Simulation summary

B_i at the Σ5 (210)[001] STGB of CsCl-type NiAl, A = 0.73 nm² per solute / DFT (r2SCAN) (remark: not checked against measurements) / segregation energy at the most stable site, relative to an interstitial site in bulk NiAl (negative = favourable) -3.28 eV